Computed values

Pt single atom on free-standing graphene with a V_C defect whose 3 nearest-neighbour atoms are substituted by N, at its landing site by r2SCAN+rVV10 (remark: the spin state depends on the k-mesh) => Hirshfeld magnetic moment of Pt 2.11 μ_B, total magnetic moment 3 μ_B